DFT results

A neutral H interstitial in Nb2IrRh [P4/mmm] (32-atom cell, from the pure elements) was studied in GGA-PBEsol, where its E_form equals -0.14 eV.
Within MS0, substitutional tin on the molybdenum site (Sn_Mo) in 2H-molybdenum diselenide [P63/mmc] (1 in 8) (remark: doubtful: it includes the strain energy of another functional's geometry) is found to have a substitution energy of 4.53 eV.
Within r2SCAN meta-GGA, Sc6Sb5Se(010) [C2/m] (12.2 Å film) is found to have a surface energy of 1.12 J m-2.
ScHfCu [I4mm] was studied in PET-MAD-S 1.6 (machine-learned potential), where its formation energy per atom equals -0.13 eV atom⁻¹.
Substitutional lead on the lutetium site (Pb_Lu) in fergusonite lutetium tantalate [C2/c] (1 in 4) was studied in HSE06 hybrid DFT, where its calculated max. energy gap near EF equals 3.253 eV and its calculated energy gap between occupied and unoccupied states equals 0.000 eV.
Within GGA-PBEsol, the (0001) surface of V-Sn compound VSn2 [P6222] (12.1 Å film) (remark: doubtful) is found to have a DOS within ~0.2 eV of EF of 0.883 states/eV per atom, a near-EF spin polarization of 10.05 % and a maximum local spin moment of 2.245 μB.
Within r2SCAN+D4, the (100) surface of CdZn4O5 [I-4] (14.7 Å film) is found to have a surface energy of 1.69 J m-2.
Within SevenNet-0 (machine-learned potential), a neutral platinum monovacancy (V_Pt) (4-fold site) in Mg-La-Pt-Sn compound MgLa2Pt3Sn4 [P-4m2] (30-atom cell, from the pure elements) is found to have an E_form of 1.88 eV.
Within optB88-vdW, substitutional scandium on the copper site (Sc_Cu) in L10 CuAu [P4/mmm] (1 in 16) is found to have a DOS within ~0.4 eV of EF of 0.311 states/eV per atom.
Within r2SCAN+D4, a neutral Cs interstitial in CsLiMgS2 [I-4m2] (25-atom cell, from the pure elements) is found to have an E_form of 3.73 eV.
Substitutional chromium on the niobium site (Cr_Nb) in calcium pyroniobate [Fd-3m] (1 in 8) was studied in r2SCAN+rVV10, where its net spin magnetic moment per cell equals 1 μB and its maximum local spin moment equals 1.356 μB.
Within HSE06 hybrid DFT, the (100) surface of RhNi [I41/amd] (5.4 Å film) (remark: doubtful) is found to have a work function of 4.54 eV.